Relaxed structures from a DFT study of CH3 adsorbed on Al/Co-terminated CoAl(110) precovered with 6.6 CH3 per nm²

They can include metastable forms and reference structures, such as a clean host or a free molecule. Learned potentials proposed many of the starting structures, and made any amorphous part.

A slab (Al32C7Co32H21), relaxed in rev-vdW-DF2 with the first 32 atoms held:
92
Lattice="9.8332 0 0 -3.2777 9.2708 0 0 0 22.5" pbc="T T F"
Al 0 0 6
Co 2.458 0 6
Al 4.917 0 6
Co 7.375 0 6
Co -0.819 2.318 6
Al 1.639 2.318 6
Co 4.097 2.318 6
Al 6.555 2.318 6
Al -1.639 4.635 6
Co 0.819 4.635 6
Al 3.278 4.635 6
Co 5.736 4.635 6
Co -2.458 6.953 6
Al 0 6.953 6
Co 2.458 6.953 6
Al 4.917 6.953 6
Co 0.819 1.159 8.007
Al 3.278 1.159 8.007
Co 5.736 1.159 8.007
Al 8.194 1.159 8.007
Al 0 3.477 8.007
Co 2.458 3.477 8.007
Al 4.917 3.477 8.007
Co 7.375 3.477 8.007
Co -0.819 5.794 8.007
Al 1.639 5.794 8.007
Co 4.097 5.794 8.007
Al 6.555 5.794 8.007
Al -1.639 8.112 8.007
Co 0.819 8.112 8.007
Al 3.278 8.112 8.007
Co 5.736 8.112 8.007
Co 7.346 0.012 9.99
Al 9.811 0.004 10.025
Co -0.816 2.325 10.007
Al 1.629 2.312 10.029
Co 4.093 2.329 10.003
Al -1.626 4.649 10.046
Co 0.821 4.64 9.99
Al 3.286 4.624 10.032
Co 5.759 4.625 9.995
Co 2.481 6.939 10.003
Al 4.91 6.946 10.028
Al 0.003 6.953 9.989
Co 7.358 6.968 9.996
Co -0.819 9.262 9.982
Al 1.63 9.267 10.037
Al 6.552 2.325 10.07
Co 0.771 1.129 11.994
Al 3.251 1.137 12.008
Al 8.146 1.169 12.024
Co 2.418 3.435 12.008
Al 1.669 5.769 12.021
Co 4.1 5.752 12.007
Al 6.572 5.797 12.033
Co -0.779 5.917 11.988
Co 0.752 8.061 11.966
Co 5.659 8.094 12.002
Al -1.712 8.175 12.025
Co 5.659 1.136 12.086
Al 0.027 3.507 12.068
Al 4.939 3.494 12.07
Co 7.45 3.53 12.091
Al 3.266 8.127 12.062
C 0.417 6.683 13.615
H 0.53 7.789 13.841
C 1.357 0.388 13.861
C 1.703 3.569 13.933
C 4.558 5.179 13.927
C 4.945 8.363 13.911
C 5.541 1.018 14.119
C 7.573 3.684 14.12
H -0.555 6.398 14.077
H 1.189 6.193 14.237
H -2.03 8.616 14.231
H 8.342 0.103 14.337
H 2.321 0.728 14.284
H 0.657 3.446 14.289
H 4.445 4.147 14.316
H 3.967 8.011 14.296
H 0.554 0.941 14.375
H 2.247 2.737 14.401
H 2.056 4.492 14.414
H 5.505 5.548 14.354
H 3.742 5.747 14.405
H 5.687 7.709 14.394
H 5.245 0.033 14.512
H 4.81 1.743 14.52
H 8.262 2.925 14.531
H 7.915 4.658 14.504
H 6.511 1.279 14.564
H 6.588 3.478 14.561

A slab (Al32C7Co32H21), relaxed in rev-vdW-DF2 with the first 32 atoms held:
92
Lattice="9.8332 0 0 -3.2777 9.2708 0 0 0 22.5" pbc="T T F"
Al 0 0 6
Co 2.458 0 6
Al 4.917 0 6
Co 7.375 0 6
Co -0.819 2.318 6
Al 1.639 2.318 6
Co 4.097 2.318 6
Al 6.555 2.318 6
Al -1.639 4.635 6
Co 0.819 4.635 6
Al 3.278 4.635 6
Co 5.736 4.635 6
Co -2.458 6.953 6
Al 0 6.953 6
Co 2.458 6.953 6
Al 4.917 6.953 6
Co 0.819 1.159 8.007
Al 3.278 1.159 8.007
Co 5.736 1.159 8.007
Al 8.194 1.159 8.007
Al 0 3.477 8.007
Co 2.458 3.477 8.007
Al 4.917 3.477 8.007
Co 7.375 3.477 8.007
Co -0.819 5.794 8.007
Al 1.639 5.794 8.007
Co 4.097 5.794 8.007
Al 6.555 5.794 8.007
Al -1.639 8.112 8.007
Co 0.819 8.112 8.007
Al 3.278 8.112 8.007
Co 5.736 8.112 8.007
Co 2.454 0.003 9.984
Al 9.82 0.004 10.029
Co -0.816 2.315 10
Al 1.631 2.328 10.029
Co 4.088 2.313 10.005
Al 6.557 2.304 10.045
Al -1.625 4.638 10.045
Al 3.295 4.621 10.021
Co 5.769 4.612 9.989
Co 0.813 4.658 9.998
Co 2.478 6.939 10.007
Al 4.936 6.942 10.021
Co -2.457 6.963 10.005
Al 0.017 6.975 10.016
Al 1.624 9.248 10.016
Co 4.074 9.269 9.998
Co 5.666 1.046 11.999
Al 8.188 1.122 12.031
Co 0.823 1.156 12.046
Al 3.22 1.165 12.009
Al 0.032 3.495 12.032
Co 2.479 3.48 11.995
Al 4.955 3.461 12.036
Al 1.721 5.748 12.031
Co 4.164 5.746 11.997
Al 6.583 5.763 12.036
Co -0.737 5.898 11.999
Al 3.349 8.049 12.032
Co 5.74 8.09 11.995
Al -1.664 8.165 12.01
Co 7.425 3.44 12.078
Co 0.838 8.099 12.197
C 4.719 0.193 13.715
H 5.559 1.002 13.745
H -0.731 6.014 13.744
C -0.25 7.077 13.715
C 1.769 4.106 13.853
C 4.72 5.351 13.937
C 4.913 8.547 13.854
C 1.027 1.011 14.066
C 7.446 3.422 14.121
H 1.837 5.148 14.232
H 3.952 8.137 14.232
H 8.228 0.303 14.266
H 3.888 0.666 14.277
H 0.811 3.731 14.264
H 4.655 4.321 14.334
H 5.672 5.748 14.334
H -0.974 7.702 14.275
H 2.567 3.563 14.383
H 3.918 5.921 14.432
H 0.596 6.942 14.409
H 5.689 7.972 14.383
H 1.852 8.712 14.41
H 0.919 0.001 14.488
H 1.946 1.445 14.488
H 0.194 1.604 14.485
H 8.276 2.814 14.524
H 6.524 2.996 14.548
H 7.572 4.429 14.549

A slab (Al32C7Co32H21), relaxed in rev-vdW-DF2 with the first 32 atoms held:
92
Lattice="9.8332 0 0 -3.2777 9.2708 0 0 0 22.5" pbc="T T F"
Al 0 0 6
Co 2.458 0 6
Al 4.917 0 6
Co 7.375 0 6
Co -0.819 2.318 6
Al 1.639 2.318 6
Co 4.097 2.318 6
Al 6.555 2.318 6
Al -1.639 4.635 6
Co 0.819 4.635 6
Al 3.278 4.635 6
Co 5.736 4.635 6
Co -2.458 6.953 6
Al 0 6.953 6
Co 2.458 6.953 6
Al 4.917 6.953 6
Co 0.819 1.159 8.007
Al 3.278 1.159 8.007
Co 5.736 1.159 8.007
Al 8.194 1.159 8.007
Al 0 3.477 8.007
Co 2.458 3.477 8.007
Al 4.917 3.477 8.007
Co 7.375 3.477 8.007
Co -0.819 5.794 8.007
Al 1.639 5.794 8.007
Co 4.097 5.794 8.007
Al 6.555 5.794 8.007
Al -1.639 8.112 8.007
Co 0.819 8.112 8.007
Al 3.278 8.112 8.007
Co 5.736 8.112 8.007
Al 0.013 0.013 10.046
Co 2.46 0.004 9.991
Al 1.642 2.317 9.989
Co 4.12 2.304 10.003
Al 6.548 2.308 10.028
Co 8.997 2.333 9.995
Co 0.82 4.626 9.983
Al 3.269 4.632 10.037
Co 5.707 4.646 9.991
Al 8.171 4.638 10.025
Al -0.011 6.946 10.029
Co -2.454 6.96 10.007
Co 2.454 6.964 10.003
Al 1.646 9.258 10.032
Co 4.12 9.259 9.995
Al 4.913 6.959 10.07
Al 3.306 1.135 12.018
Co 5.734 1.108 12.007
Al 8.213 1.16 12.029
Co 0.86 1.282 11.987
Co 2.39 3.426 11.966
Al -0.075 3.538 12.027
Co 7.294 3.45 12.003
Co -0.871 5.76 11.995
Al 1.613 5.772 12.006
Al 6.506 5.804 12.02
Co 0.774 8.066 12.007
Al 4.904 3.49 12.065
Co 4.022 5.77 12.086
Al -1.614 8.142 12.07
Al 3.3 8.128 12.073
Co 5.81 8.165 12.09
C 2.055 2.048 13.615
H 2.167 3.155 13.84
C 6.176 0.5 13.922
C 6.566 3.687 13.912
C -0.302 5.005 13.864
C 0.031 8.188 13.926
H 1.084 1.763 14.078
C 3.911 5.647 14.119
C 5.936 8.313 14.119
H 2.829 1.56 14.237
H -0.412 3.961 14.232
H 5.584 3.339 14.293
H 6.692 4.694 14.345
H 0.66 5.345 14.289
H -1.017 8.06 14.278
H 2.787 8.737 14.308
H 7.12 0.871 14.355
H 5.354 1.06 14.398
H 7.299 3.021 14.394
H -1.109 5.554 14.377
H 0.573 7.356 14.396
H 0.376 9.112 14.41
H 9.563 0.013 14.504
H 3.614 4.663 14.512
H 3.183 6.373 14.522
H 6.62 7.549 14.53
H 4.883 5.905 14.563
H 4.951 8.112 14.561

A slab (Al32C7Co32H21), relaxed in rev-vdW-DF2 with the first 32 atoms held:
92
Lattice="9.8332 0 0 -3.2777 9.2708 0 0 0 22.5" pbc="T T F"
Al 0 0 6
Co 2.458 0 6
Al 4.917 0 6
Co 7.375 0 6
Co -0.819 2.318 6
Al 1.639 2.318 6
Co 4.097 2.318 6
Al 6.555 2.318 6
Al -1.639 4.635 6
Co 0.819 4.635 6
Al 3.278 4.635 6
Co 5.736 4.635 6
Co -2.458 6.953 6
Al 0 6.953 6
Co 2.458 6.953 6
Al 4.917 6.953 6
Co 0.819 1.159 8.007
Al 3.278 1.159 8.007
Co 5.736 1.159 8.007
Al 8.194 1.159 8.007
Al 0 3.477 8.007
Co 2.458 3.477 8.007
Al 4.917 3.477 8.007
Co 7.375 3.477 8.007
Co -0.819 5.794 8.007
Al 1.639 5.794 8.007
Co 4.097 5.794 8.007
Al 6.555 5.794 8.007
Al -1.639 8.112 8.007
Co 0.819 8.112 8.007
Al 3.278 8.112 8.007
Co 5.736 8.112 8.007
Al 0.008 0.003 10.037
Co 2.457 0.009 9.982
Al 1.636 2.318 9.989
Co 4.114 2.303 9.996
Al 6.562 2.325 10.028
Co 8.991 2.332 10.002
Co 0.817 4.631 9.991
Al 3.265 4.622 10.047
Co 5.713 4.646 9.995
Al 8.186 4.647 10.032
Co -2.454 6.942 10.002
Co 2.454 6.946 10.007
Al 0.009 6.959 10.029
Al 1.661 9.267 10.024
Co 4.126 9.259 9.99
Al 4.92 6.946 10.07
Al 3.351 1.096 12.025
Co 0.887 1.21 11.965
Co 5.812 1.177 12.002
Co 2.417 3.353 11.988
Al -0.031 3.501 12.021
Al 4.9 3.474 12.034
Co 7.371 3.519 12.007
Co -0.779 5.835 12.008
Al -1.612 8.133 12.008
Co 0.867 8.141 11.993
Al 3.326 8.102 12.024
Al 8.205 1.144 12.062
Co 4.022 5.741 12.091
Al 1.612 5.764 12.068
Al 6.533 5.777 12.07
Co 5.812 8.135 12.086
C 1.222 2.587 13.615
H 1.109 1.48 13.84
C 6.523 0.905 13.911
C 6.911 4.09 13.927
C -0.066 5.7 13.933
C 0.278 8.881 13.861
H 2.194 2.871 14.078
C 3.895 5.592 14.12
C 5.93 8.253 14.119
H 3.665 0.652 14.231
H 0.449 3.077 14.237
H 7.501 1.257 14.297
H 7.024 5.121 14.317
H 0.98 5.824 14.289
H -0.686 8.541 14.283
H 3.125 9.165 14.337
H 5.78 1.559 14.395
H 7.726 3.52 14.405
H 5.963 3.721 14.353
H -0.419 4.776 14.414
H -0.611 6.532 14.401
H 1.081 8.327 14.374
H 3.543 4.622 14.504
H 3.214 6.358 14.531
H 6.659 7.526 14.521
H 6.228 9.237 14.512
H 4.882 5.788 14.561
H 4.959 7.994 14.564

A slab (Al32C6Co32H18), relaxed in rev-vdW-DF2 with the first 32 atoms held:
88
Lattice="9.8332 0 0 -3.2777 9.2708 0 0 0 22.5" pbc="T T F"
Al 0 0 6
Co 2.458 0 6
Al 4.917 0 6
Co 7.375 0 6
Co -0.819 2.318 6
Al 1.639 2.318 6
Co 4.097 2.318 6
Al 6.555 2.318 6
Al -1.639 4.635 6
Co 0.819 4.635 6
Al 3.278 4.635 6
Co 5.736 4.635 6
Co -2.458 6.953 6
Al 0 6.953 6
Co 2.458 6.953 6
Al 4.917 6.953 6
Co 0.819 1.159 8.007
Al 3.278 1.159 8.007
Co 5.736 1.159 8.007
Al 8.194 1.159 8.007
Al 0 3.477 8.007
Co 2.458 3.477 8.007
Al 4.917 3.477 8.007
Co 7.375 3.477 8.007
Co -0.819 5.794 8.007
Al 1.639 5.794 8.007
Co 4.097 5.794 8.007
Al 6.555 5.794 8.007
Al -1.639 8.112 8.007
Co 0.819 8.112 8.007
Al 3.278 8.112 8.007
Co 5.736 8.112 8.007
Co 2.443 0.012 9.997
Co -0.809 2.32 10.005
Al 1.642 2.333 10.047
Co 4.103 2.299 9.994
Al 6.575 2.296 10.028
Al -1.621 4.637 10.043
Al 3.292 4.623 9.982
Co 5.756 4.621 9.983
Co 0.824 4.657 10.002
Al 4.925 6.93 10.029
Co -2.455 6.959 10.014
Al 0.007 6.981 10.016
Co 2.455 6.957 10.003
Al 1.622 9.247 10.011
Co 4.086 9.254 10.001
Al 6.545 9.267 10.058
Co 5.734 1.002 11.98
Al 8.219 1.111 12.026
Al 3.245 1.169 12.023
Al 5.042 3.388 11.995
Co 7.448 3.434 12.041
Al 0.064 3.489 12.043
Co 2.606 3.511 11.992
Co 4.137 5.633 11.955
Al 6.592 5.727 12.039
Al 1.708 5.791 12.014
Co -0.695 5.86 12.007
Co 5.737 8 12.04
Al -1.661 8.157 12.029
Co 0.841 1.184 12.094
Al 3.374 8.019 12.054
Co 0.846 8.118 12.166
C 2.887 4.935 13.629
C 4.662 0.3 13.672
H 5.573 1.025 13.728
C -0.364 7.121 13.684
H -0.762 6.03 13.761
C 4.89 8.2 13.936
C 6.913 3.799 14.001
H 2.829 3.86 13.955
H 3.882 5.305 13.982
C 0.894 1.226 14.135
H 3.857 0.855 14.203
H 2.128 5.469 14.238
H -1.139 7.715 14.217
H 3.852 7.937 14.249
H 5.955 3.392 14.377
H 6.959 4.837 14.384
H 0.489 7.096 14.379
H 1.693 8.789 14.383
H 5.072 9.192 14.383
H 1.788 1.72 14.547
H 0.026 1.78 14.535
H 7.709 3.243 14.527
H 5.512 7.466 14.473
H 0.841 0.212 14.563
